## AgNiCu2 in No. 216
DFT (LDA) results
volume: 12.1 Å³/atom